We ran r2SCAN meta-GGA on Mg at an interstitial site in monoclinic hafnium(IV) oxide in P2<sub>1</sub>/c, No. 14 and found that its distance from the Mg atom to its nearest neighbour, O (charge +1) is 1.92 Å.

We ran DD-RSH-CAM on Mg at an interstitial site in cuprite (red copper oxide) (remark: this charge state isn't settled) and found that its distance from the Mg atom to its nearest neighbour, O (charge +2) is 2.01 Å, its distance from the Mg atom to its nearest neighbour, O (charge +1) is 1.99 Å and its distance from the Mg atom to its nearest neighbour, O (charge 0) is 1.99 Å.